Relaxed structures from a DFT study of Cd on Ga's site at the Ga core of the 30° Shockley partial in GaSb (F-43m)

They can include metastable forms and reference structures, such as a clean host or a free molecule. Learned potentials proposed many of the starting structures, and made any amorphous part.

The defect in the dipole's cell (CdGa287Sb288, charge +1), relaxed in r2SCAN:
576
Lattice="23.1983 -21.2788 1.0439 21.9976 21.2788 -0.9209 0 0 17.3492" pbc="T T T"
Sb 13.515 10.174 -0.383
Ga 31.073 11.068 -0.306
Sb 18.604 6.636 -0.193
Sb 26.13 6.625 -0.153
Ga 21.113 7.512 -0.156
Ga 28.622 7.511 -0.213
Sb 21.084 10.167 -0.176
Sb 28.589 10.161 -0.222
Ga 16.042 11.045 -0.249
Ga 23.59 11.048 -0.169
Sb 16.068 13.709 -0.227
Ga 26.09 14.59 -0.166
Sb 23.708 3.085 -0.064
Ga 18.672 3.983 -0.118
Ga 26.199 3.973 -0.091
Sb 23.59 13.704 -0.137
Ga 18.589 14.593 -0.149
Sb 26.118 17.245 -0.091
Sb 18.653 17.254 -0.066
Ga 21.178 18.154 -0.035
Sb 21.346 -0.448 0.087
Ga 16.46 0.45 0.065
Ga 23.837 0.434 0.076
Ga 21.499 -3.099 0.201
Sb 14.018 -0.482 0.152
Ga 14.036 -3.143 0.304
Ga 29.065 -3.104 0.283
Sb 31.692 -7.513 0.443
Ga 11.608 -6.823 0.498
Ga 34.21 -6.572 0.545
Sb 11.626 -4.211 0.506
Sb 34.24 -3.883 0.453
Sb 9.077 -7.579 0.642
Ga 6.606 -3.128 0.769
Ga 36.831 -3.142 0.871
Sb 6.648 -0.451 0.928
Ga 4.213 0.481 1.038
Sb 37.228 -0.528 1.177
Sb 44.591 -0.458 1.176
Ga 42.113 0.446 1.234
Sb 4.566 3.121 1.297
Ga 7.122 3.985 1.371
Sb 7.178 6.646 1.478
Ga 37.363 4.135 1.564
Sb 37.388 6.756 1.631
Cd 34.879 0.67 1.726
Ga 9.715 7.491 1.695
Sb 12.36 3.043 1.832
Sb 34.876 3.378 1.788
Ga 32.364 7.566 1.812
Sb 32.342 10.206 1.836
Ga 12.252 11.083 1.759
Sb 14.811 6.632 1.867
Sb 29.887 6.645 1.949
Sb 17.31 10.171 1.934
Sb 10.366 -0.673 2.001
Ga 14.867 3.973 1.953
Ga 29.936 3.993 1.997
Sb 22.373 6.625 2.022
Ga 17.329 7.513 1.96
Ga 24.872 7.507 2.013
Sb 24.84 10.159 1.996
Ga 27.337 11.04 1.954
Ga 19.825 11.051 1.99
Sb 19.838 13.709 2.021
Sb 27.329 13.69 1.983
Ga 22.349 14.595 2.042
Sb 19.942 3.091 2.075
Sb 27.462 3.087 2.084
Ga 22.442 3.973 2.089
Sb 22.401 17.252 2.125
Ga 24.908 18.151 2.106
Sb 25.145 -0.452 2.238
Ga 27.64 0.435 2.206
Ga 22.771 -17.266 2.335
Sb 32.509 -0.5 2.272
Sb 17.61 -0.449 2.294
Ga 12.734 0.437 2.264
Ga 20.096 0.443 2.251
Sb 20.266 -18.166 2.359
Sb 22.833 -14.611 2.421
Ga 25.344 -13.73 2.436
Ga 22.836 -6.634 2.443
Sb 22.775 -3.982 2.378
Ga 17.754 -3.101 2.398
Ga 25.277 -3.105 2.388
Ga 17.881 -13.669 2.476
Sb 25.364 -11.073 2.472
Sb 17.867 -11.029 2.512
Ga 20.365 -10.158 2.468
Ga 27.878 -10.201 2.522
Sb 20.335 -7.51 2.455
Sb 27.864 -7.545 2.5
Ga 15.314 -6.657 2.533
Sb 15.273 -4.005 2.482
Sb 30.336 -4.021 2.492
Ga 30.378 -6.674 2.585
Ga 10.335 -3.261 2.612
Ga 32.842 -3.114 2.554
Sb 32.938 -11.108 2.691
Ga 12.849 -10.213 2.655
Sb 12.834 -7.573 2.69
Sb 35.469 -7.516 2.75
Ga 7.822 -6.709 2.825
Sb 7.839 -4.068 2.883
Ga 38.006 -6.686 2.984
Ga 8.109 0.452 2.988
Sb 38.061 -4.026 3.064
Ga 40.6 -3.13 3.155
Sb 3.052 -0.46 3.211
Ga 0.582 0.456 3.273
Sb 40.845 -0.465 3.39
Ga 38.387 0.47 3.378
Sb 8.433 3.066 3.526
Sb 38.535 3.133 3.688
Ga 36.122 7.568 3.83
Ga 10.999 3.88 3.924
Sb 10.994 6.569 3.897
Ga 33.59 4.147 3.957
Sb 33.603 6.766 3.996
Ga 13.514 7.493 4.01
Sb 13.515 10.172 3.957
Ga 31.088 11.065 4.022
Sb 18.599 6.628 4.145
Ga 28.628 7.522 4.122
Sb 28.596 10.172 4.113
Ga 16.039 11.047 4.093
Sb 16.061 13.713 4.122
Sb 16.152 3.089 4.165
Sb 31.176 3.122 4.183
Ga 18.666 3.972 4.222
Ga 26.2 3.974 4.243
Sb 26.137 6.627 4.18
Ga 21.109 7.508 4.181
Sb 21.086 10.165 4.16
Ga 23.592 11.049 4.168
Sb 23.602 13.706 4.197
Ga 18.582 14.593 4.192
Ga 26.106 14.595 4.169
Sb 26.156 17.254 4.242
Sb 23.712 3.087 4.268
Sb 18.637 17.253 4.278
Ga 21.158 18.15 4.306
Sb 21.392 -0.451 4.406
Sb 28.829 -0.461 4.442
Ga 16.294 0.445 4.432
Ga 23.876 0.437 4.389
Ga 31.285 0.471 4.376
Sb 24 -18.161 4.498
Ga 19.038 -17.261 4.548
Ga 26.523 -17.263 4.519
Ga 21.509 -3.103 4.536
Sb 13.793 -0.476 4.544
Sb 19.086 -14.603 4.63
Sb 26.593 -14.608 4.61
Ga 21.589 -13.719 4.599
Sb 21.601 -11.062 4.635
Ga 24.107 -10.182 4.637
Sb 24.088 -7.526 4.623
Ga 19.076 -6.641 4.626
Sb 19.018 -3.99 4.564
Sb 26.545 -3.996 4.582
Ga 14.01 -3.124 4.644
Ga 29.057 -3.115 4.627
Ga 29.118 -13.733 4.68
Sb 29.151 -11.071 4.706
Ga 16.607 -10.176 4.695
Sb 16.582 -7.528 4.688
Ga 26.599 -6.654 4.654
Sb 14.118 -11.079 4.79
Ga 31.677 -10.198 4.834
Sb 31.684 -7.523 4.782
Ga 11.546 -6.647 4.844
Sb 34.211 -3.922 4.792
Ga 34.207 -6.607 4.888
Sb 11.523 -3.978 4.858
Sb 9.07 -7.568 4.976
Ga 6.668 -3.142 5.099
Ga 36.767 -3.125 5.216
Sb 6.917 -0.477 5.205
Ga 4.418 0.452 5.328
Sb 37.091 -0.459 5.544
Sb 44.504 -0.459 5.533
Ga 42.028 0.455 5.603
Sb 4.596 3.109 5.624
Ga 7.139 3.978 5.69
Sb 7.19 6.641 5.803
Ga 37.374 4.078 5.907
Ga 34.829 0.717 6.047
Sb 37.363 6.713 5.983
Ga 9.723 7.49 6.027
Sb 34.855 3.309 6.13
Ga 12.254 11.082 6.099
Sb 12.323 3.024 6.189
Sb 14.799 6.615 6.21
Ga 32.347 7.588 6.185
Sb 32.337 10.222 6.184
Ga 14.848 3.949 6.298
Ga 29.916 4.003 6.345
Sb 29.875 6.653 6.292
Ga 17.321 7.5 6.298
Ga 24.875 7.504 6.347
Sb 17.309 10.161 6.269
Sb 24.84 10.156 6.332
Ga 19.825 11.044 6.324
Ga 27.337 11.035 6.293
Sb 27.325 13.684 6.326
Sb 19.949 3.09 6.409
Sb 27.444 3.088 6.425
Ga 22.447 3.972 6.425
Sb 22.376 6.624 6.356
Sb 19.843 13.703 6.352
Ga 22.354 14.593 6.372
Sb 22.411 17.251 6.448
Ga 24.918 18.157 6.427
Ga 20.124 0.442 6.548
Sb 17.645 -0.454 6.564
Sb 25.087 -0.461 6.595
Sb 32.577 -0.461 6.584
Ga 27.559 0.435 6.579
Sb 20.249 -18.161 6.706
Ga 22.76 -17.262 6.677
Sb 22.764 -3.991 6.721
Ga 17.757 -3.106 6.722
Ga 25.264 -3.113 6.729
Sb 22.827 -14.607 6.761
Ga 17.862 -13.698 6.817
Ga 25.338 -13.719 6.777
Sb 25.366 -11.063 6.81
Ga 20.353 -10.173 6.81
Sb 20.324 -7.521 6.8
Sb 27.876 -7.529 6.84
Ga 22.826 -6.644 6.786
Sb 15.276 -4.009 6.801
Sb 30.354 -3.986 6.839
Ga 12.573 0.421 6.764
Sb 17.854 -11.051 6.855
Ga 27.883 -10.189 6.864
Ga 15.32 -6.661 6.858
Ga 30.396 -6.652 6.925
Ga 32.884 -3.113 6.917
Sb 32.941 -11.109 7.029
Ga 12.848 -10.216 6.958
Sb 12.837 -7.578 6.955
Sb 35.468 -7.517 7.097
Ga 10.307 -3.258 7.136
Ga 7.817 -6.721 7.169
Ga 37.994 -6.653 7.321
Sb 7.818 -4.083 7.255
Sb 38.031 -3.981 7.414
Ga 40.58 -3.12 7.493
Sb 3.103 -0.452 7.467
Ga 0.627 0.457 7.542
Ga 7.945 0.48 7.49
Sb 10.295 -0.667 7.748
Sb 40.73 -0.45 7.745
Ga 38.236 0.494 7.865
Sb 8.397 3.09 7.882
Sb 38.511 3.145 8.073
Sb 10.986 6.577 8.239
Ga 36.108 7.578 8.179
Ga 10.98 3.892 8.274
Sb 33.609 6.713 8.326
Ga 13.511 7.495 8.348
Sb 13.517 10.172 8.294
Ga 33.595 4.072 8.369
Ga 16.041 11.05 8.422
Ga 31.07 11.072 8.363
Sb 16.067 13.718 8.442
Sb 16.172 3.085 8.501
Sb 31.152 3.128 8.522
Sb 18.607 6.631 8.48
Sb 26.126 6.625 8.522
Ga 21.115 7.51 8.517
Ga 28.617 7.513 8.47
Sb 21.086 10.165 8.496
Sb 28.588 10.162 8.454
Ga 23.592 11.046 8.504
Sb 23.593 13.701 8.534
Ga 18.591 14.594 8.519
Ga 26.092 14.588 8.506
Sb 23.705 3.084 8.611
Ga 18.674 3.979 8.556
Ga 26.194 3.973 8.591
Sb 26.121 17.243 8.58
Sb 18.654 17.254 8.597
Ga 21.177 18.155 8.63
Sb 28.842 -0.461 8.747
Ga 16.464 0.449 8.739
Ga 23.826 0.432 8.747
Ga 31.298 0.487 8.713
Sb 24.011 -18.162 8.823
Ga 26.533 -17.264 8.841
Sb 14.021 -0.482 8.826
Sb 21.338 -0.451 8.759
Ga 19.025 -17.263 8.897
Sb 26.6 -14.608 8.937
Ga 21.582 -13.722 8.939
Sb 19.002 -3.987 8.904
Sb 26.542 -3.996 8.919
Ga 21.496 -3.103 8.876
Sb 19.078 -14.607 8.975
Ga 29.126 -13.741 9.011
Sb 21.6 -11.066 8.973
Sb 29.155 -11.075 9.042
Ga 16.593 -10.179 9.034
Ga 24.106 -10.184 8.977
Sb 16.565 -7.528 9.028
Sb 24.09 -7.528 8.96
Ga 26.599 -6.652 8.993
Ga 19.061 -6.64 8.966
Ga 14.037 -3.143 8.979
Ga 29.05 -3.112 8.971
Sb 14.094 -11.055 9.128
Sb 31.686 -7.518 9.124
Ga 31.679 -10.195 9.17
Ga 11.608 -6.824 9.173
Ga 34.206 -6.593 9.23
Sb 11.627 -4.212 9.181
Sb 34.228 -3.906 9.157
Sb 9.076 -7.577 9.313
Ga 6.608 -3.127 9.439
Ga 36.775 -3.039 9.589
Sb 6.656 -0.451 9.595
Ga 4.224 0.483 9.7
Sb 44.577 -0.455 9.824
Ga 42.096 0.45 9.88
Sb 36.906 -0.383 10.024
Sb 4.57 3.122 9.969
Ga 7.125 3.986 10.045
Sb 7.181 6.647 10.153
Ga 37.313 4.069 10.286
Sb 37.354 6.704 10.325
Ga 9.718 7.493 10.37
Ga 12.256 11.084 10.436
Sb 12.362 3.043 10.507
Sb 34.829 3.233 10.521
Sb 14.813 6.631 10.542
Ga 32.345 7.591 10.498
Sb 32.335 10.224 10.509
Ga 14.868 3.972 10.628
Sb 29.878 6.645 10.63
Ga 17.331 7.51 10.631
Sb 17.314 10.168 10.601
Ga 27.336 11.041 10.631
Sb 10.367 -0.672 10.675
Ga 29.931 3.992 10.721
Sb 22.372 6.625 10.697
Ga 24.871 7.507 10.69
Sb 24.839 10.16 10.671
Ga 19.827 11.049 10.66
Sb 19.842 13.708 10.689
Sb 27.328 13.692 10.658
Ga 22.352 14.594 10.711
Sb 19.943 3.09 10.751
Sb 27.453 3.089 10.766
Ga 22.443 3.972 10.767
Sb 22.404 17.251 10.79
Ga 24.91 18.151 10.774
Sb 25.111 -0.458 10.918
Sb 32.506 -0.442 10.888
Ga 12.737 0.437 10.938
Ga 20.097 0.443 10.928
Ga 27.591 0.437 10.903
Sb 20.263 -18.166 11.036
Ga 22.769 -17.265 11.007
Sb 17.611 -0.449 10.969
Sb 22.833 -14.61 11.095
Ga 25.344 -13.727 11.111
Sb 25.366 -11.069 11.147
Ga 20.351 -10.174 11.144
Sb 20.326 -7.522 11.131
Ga 22.827 -6.642 11.12
Sb 22.765 -3.989 11.054
Ga 17.754 -3.101 11.073
Ga 25.266 -3.11 11.068
Ga 17.85 -13.701 11.16
Sb 17.852 -11.053 11.19
Ga 27.882 -10.193 11.198
Sb 27.872 -7.534 11.177
Ga 15.313 -6.657 11.208
Sb 15.273 -4.005 11.156
Sb 30.344 -3.99 11.178
Ga 32.85 -3.068 11.242
Ga 12.847 -10.212 11.333
Ga 30.387 -6.651 11.265
Ga 10.335 -3.26 11.286
Ga 34.802 0.715 11.347
Sb 32.941 -11.106 11.367
Sb 12.833 -7.572 11.365
Sb 35.478 -7.515 11.429
Ga 7.82 -6.705 11.496
Ga 38.01 -6.662 11.645
Sb 7.838 -4.064 11.556
Sb 38.07 -3.998 11.723
Ga 8.108 0.452 11.662
Ga 40.618 -3.128 11.821
Sb 3.063 -0.46 11.867
Ga 0.597 0.458 11.915
Sb 40.887 -0.47 12.037
Ga 38.422 0.405 12.108
Sb 8.433 3.066 12.201
Sb 38.543 3.091 12.385
Ga 36.109 7.571 12.516
Ga 10.999 3.879 12.599
Sb 10.995 6.568 12.571
Sb 13.518 10.171 12.632
Ga 33.623 4.183 12.684
Sb 33.588 6.79 12.662
Ga 13.515 7.492 12.684
Ga 31.08 11.081 12.695
Sb 16.153 3.089 12.841
Sb 18.599 6.629 12.82
Ga 28.626 7.523 12.805
Sb 21.085 10.167 12.835
Sb 28.594 10.174 12.79
Ga 16.043 11.042 12.756
Ga 23.591 11.051 12.843
Sb 16.069 13.705 12.774
Ga 26.104 14.597 12.844
Sb 23.711 3.088 12.948
Sb 31.21 3.097 12.862
Ga 18.666 3.974 12.897
Ga 26.199 3.975 12.929
Sb 26.135 6.628 12.858
Ga 21.109 7.51 12.857
Sb 23.6 13.709 12.872
Ga 18.589 14.588 12.861
Sb 18.652 17.245 12.942
Sb 26.152 17.256 12.917
Ga 21.169 18.148 12.973
Sb 21.387 -0.451 13.087
Sb 28.811 -0.455 13.108
Ga 16.295 0.446 13.108
Ga 23.868 0.437 13.077
Ga 31.281 0.419 13.07
Sb 24.005 -18.159 13.166
Ga 19.026 -17.263 13.224
Ga 26.525 -17.26 13.189
Sb 19.017 -3.99 13.24
Ga 21.507 -3.102 13.213
Sb 13.794 -0.475 13.22
Sb 19.086 -14.608 13.307
Sb 26.598 -14.604 13.282
Ga 21.587 -13.72 13.273
Sb 21.6 -11.064 13.309
Ga 24.106 -10.182 13.312
Sb 24.087 -7.527 13.297
Ga 26.597 -6.652 13.33
Ga 19.075 -6.642 13.301
Sb 26.542 -3.997 13.258
Ga 14.01 -3.122 13.319
Ga 29.047 -3.103 13.311
Ga 29.122 -13.727 13.354
Sb 29.156 -11.063 13.38
Ga 16.605 -10.175 13.37
Sb 16.582 -7.528 13.362
Sb 14.119 -11.077 13.465
Ga 31.682 -10.186 13.507
Sb 31.697 -7.508 13.456
Ga 11.544 -6.643 13.518
Sb 11.522 -3.975 13.533
Sb 34.248 -3.885 13.466
Sb 9.066 -7.556 13.649
Ga 34.218 -6.574 13.556
Ga 6.665 -3.142 13.774
Ga 36.825 -3.087 13.894
Sb 6.911 -0.476 13.88
Ga 34.906 0.713 13.876
Ga 4.409 0.453 14.001
Sb 44.559 -0.464 14.182
Ga 42.105 0.458 14.231
Sb 37.209 -0.461 14.295
Sb 4.593 3.109 14.297
Ga 7.137 3.977 14.364
Sb 7.19 6.641 14.477
Ga 37.353 4.072 14.573
Sb 37.369 6.708 14.655
Ga 9.723 7.492 14.7
Sb 34.882 3.219 14.767
Ga 32.336 7.617 14.844
Ga 12.254 11.089 14.771
Sb 12.322 3.024 14.864
Sb 14.799 6.615 14.885
Sb 17.308 10.164 14.942
Sb 32.331 10.243 14.853
Ga 14.848 3.949 14.973
Ga 29.942 3.984 15.012
Sb 22.375 6.627 15.033
Sb 29.88 6.642 14.965
Ga 17.32 7.503 14.972
Ga 24.874 7.506 15.025
Sb 24.838 10.159 15.008
Ga 19.824 11.046 15
Ga 27.335 11.038 14.969
Sb 19.841 13.705 15.03
Sb 27.322 13.687 15.002
Ga 22.352 14.595 15.049
Sb 19.948 3.092 15.086
Sb 27.459 3.089 15.102
Ga 22.446 3.974 15.102
Sb 22.408 17.253 15.126
Ga 24.915 18.158 15.105
Sb 17.644 -0.452 15.242
Sb 32.768 -0.369 15.166
Ga 20.123 0.444 15.228
Ga 22.767 -17.257 15.347
Sb 25.098 -0.457 15.276
Ga 27.575 0.436 15.261
Sb 20.263 -18.158 15.371
Sb 22.835 -14.603 15.432
Ga 25.344 -13.714 15.449
Sb 22.765 -3.988 15.396
Ga 17.757 -3.104 15.397
Ga 25.265 -3.109 15.405
Ga 12.569 0.421 15.439
Ga 17.861 -13.694 15.49
Sb 25.372 -11.057 15.483
Sb 17.857 -11.047 15.529
Ga 20.355 -10.17 15.484
Ga 27.889 -10.18 15.537
Sb 20.327 -7.519 15.474
Sb 27.888 -7.518 15.512
Ga 15.321 -6.657 15.532
Ga 22.827 -6.641 15.46
Sb 15.276 -4.006 15.476
Sb 30.382 -3.96 15.504
Ga 12.847 -10.208 15.629
Sb 12.837 -7.571 15.628
Ga 30.407 -6.628 15.595
Ga 32.897 -3.014 15.553
Sb 32.943 -11.108 15.7
Sb 35.472 -7.51 15.764
Ga 7.815 -6.72 15.848
Ga 10.305 -3.257 15.812
Sb 7.815 -4.082 15.933
Ga 38.014 -6.689 15.98
Sb 38.078 -4.036 16.053
Sb 3.101 -0.451 16.148
Ga 40.611 -3.127 16.162
Ga 0.625 0.458 16.225
Ga 7.936 0.478 16.168
Sb 10.289 -0.666 16.424
Sb 40.893 -0.466 16.383
Ga 38.456 0.481 16.452
Sb 8.393 3.089 16.557
Sb 38.54 3.141 16.721
Ga 36.112 7.593 16.836
Ga 10.977 3.892 16.948
Sb 10.984 6.577 16.913
Ga 33.631 4.098 16.961
Sb 33.613 6.733 16.959
Ga 13.508 7.496 17.022
Sb 16.17 3.086 17.177
Sb 31.199 3.112 17.186
Ga 31.417 0.457 17.34
Sb 28.918 -0.45 17.399
Sb 24.011 -18.16 17.498
Ga 26.533 -17.264 17.517
Ga 19.036 -17.255 17.563
Sb 19.093 -14.598 17.643
Sb 26.6 -14.608 17.611
Ga 21.593 -13.715 17.61
Sb 21.607 -11.059 17.646
Ga 24.112 -10.178 17.649
Sb 24.096 -7.522 17.633
Ga 19.065 -6.635 17.64
Sb 19.005 -3.982 17.579
Sb 26.554 -3.989 17.589
Ga 29.127 -13.74 17.684
Sb 29.157 -11.073 17.715
Ga 16.598 -10.17 17.705
Sb 16.569 -7.521 17.701
Ga 26.606 -6.646 17.662
Sb 14.098 -11.042 17.797
Ga 31.681 -10.191 17.841
